Computed values

NaBaSnTaO₆ [F-43m] | hybrid DFT (HSE06) | calculated min. direct gap: 5.53 eV | mass per unit volume: 7.03 g/cm3 | signed distance to the hull of all other phases (positive above): 10 meV atom⁻¹
orthorhombic CaVO₃ [Pnma], without spin polarization | DFT (r2SCAN) | E_f: -3.0 eV/atom
Hf₁₂HgTl₂Pb₄B₆Bi₃ [P-6m2] | r2SCAN+rVV10 | E_f: -0.5 eV/atom
Li₁₁B₁₂C₁₂ [P-31m] | DFT (r2SCAN) | magnetization M: 0.0 μB/atom